Computed values

gas-phase dissociation ZnEt2(OH2)⁺ → ZnEt2⁺ + H2O
functional: ωB97M-V//ωB97X-D3(BJ)
remark: not checked against measurements
fragmentation energy at 0 K: 0.85 eV

1,3-dimethylimidazol-2-ylidene adsorbed on Si0.5Ge0.5(100)-(2×1), with one H on each dimer atom, coverage 0.82 per nm², reacted: C5H9N2 (with H from the surface, unbound)
functional: ωB97M-V//r2SCAN+rVV10
remark: not checked against measurements; one random arrangement of the alloy; other products may be lower
E_ads for reactive adsorption from the gas phase (negative if exothermic): -0.86 eV

Si (Fd-3m), ordered alloy formed by replacing 1 out of every 16 Si atoms with Al, neutral Si15Al supercell, space group F-43m, uniaxial tension along [111], all other stress components relaxed
functional: r²SCAN
bond length d of the most stretched Si–Si pair at a tensile strain of 22.5%: 3.073 Å

fragmentation pathway [NbOF3]⁺ → NbF3 + [O]⁺ (gas phase)
functional: ωB97M-V//ωB97X-D3(BJ)
remark: not checked against measurements; a ground state's spin is unsure
fragmentation energy at 0 K: 9.25 eV

TiN (Fm-3m), randomly placed Cl atoms on N sites, 5.8 per 100 lattice sites, or 12% of the N sites
functional: GGA-PBEsol
typical nearest-neighbor distance d(Cl–Cl): 2.90 Å
typical separation of Cl from its nearest N neighbour: 2.95 Å
typical separation of Cl from its nearest Ti neighbour: 2.30 Å
typical nearest-neighbor distance d(N–N): 2.96 Å
typical separation of N from its nearest Ti neighbour: 2.02 Å
typical nearest-neighbor distance d(Ti–Ti): 2.82 Å

hexagonal AlN (P63mc), In_Al at the (0001) I1 stacking fault, charge state 0
functional: PBEsol on r2SCAN geometries
remark: not checked against measurements
ΔE_seg (site adjacent to the fault plane, nearest position, negative = segregation favored): -0.079 eV
minimum segregation energy among sites near the fault, negative if attractive: -0.106 eV

pair of neutral Mn and Ag atoms in vacuum, lowest electronic state found, relative to the separated-atom limit
functional: scalar-relativistic CCSD(T)
remark: not checked against measurements
interatomic potential at 0.3 Å: 7626.9 eV
interatomic potential at 0.35 Å: 5127.8 eV
interatomic potential at 0.4 Å: 3572.5 eV
interatomic potential at 0.45 Å: 2566.3 eV
interatomic potential at 0.5 Å: 1895.4 eV
interatomic potential at 0.6 Å: 1027.7 eV

W-site-doped 2H-WSe2 (P63/mmc) with an atomic ratio Nb/(W + Nb) of 2% (3.2×10²⁰ cm⁻³), bulk layered compound, periodic impurities in the neutral charge state, lattice vectors from r2SCAN+rVV10 before doping, SOC off
functional: r2SCAN on r2SCAN+rVV10 geometries
remark: not checked against measurements
energy of the conduction valley at 0.25 of the way from K to H relative to the band edge (undoped host): 0.255 eV
change on doping in the energy of the conduction valley at 0.25 of the way from K to H relative to the band edge: 0.000 eV
depth of the valence valley at K below the valence band edge (undoped host): 0.225 eV
change on doping in the depth of the valence valley at K below the valence band edge: -0.023 eV

amorphous SiO2 with 4.1 OH per nm², F atom (in FN; bonded to N; accepting an H bond from O) of reacted NF3 (split into FNO (with O from the slab, with no bond to the surface) and 2 × F (on Si)), coverage 0.69 per nm²
functional: r2SCAN ΔSCF on r2SCAN+rVV10 geometries
remark: not checked against measurements; one small patch, and a learned potential made the glass; the surface is metastable, as it has a lower form; other products may be lower; less sure, as electrons probably drifted into a level that the hole pulls down
F 1s core-level shift with respect to N-bound F in gaseous NF3: -4.08 eV
final-state term of ΔBE(F 1s) vs. gas-phase NF3 (reference F bonded to N): -1.84 eV

gas-phase reaction TaFCl4 → TaCl4 + F
functional: PBE0-D3(BJ)
bond dissociation enthalpy (BDE) at 298 K: 504.3 kJ mol⁻¹
reaction entropy change at 298 K, 1 bar: 145 J/(mol K)

Si_Rh at the Σ3 (112)[1-10] STGB in CsCl-type RhAl, substitutional at the most open Rh site, one solute per 0.87 nm²
functional: r²SCAN
remark: not checked against measurements
impurity segregation energy with respect to a substitutional lattice site in bulk RhAl (negative if bound): -0.57 eV

formation of [Ir(SiH2Cl)(acac)Cl] from [Ir(acac)] and SiH2Cl2 by gas-phase oxidative addition, acac: acetylacetonate
functional: ωB97M-V//ωB97X-D3(BJ)
remark: this method missed its lab check on activation energies
H(TS) − H(separated reactants) at 298 K on the singlet (S = 0) surface: -92.7 kJ mol⁻¹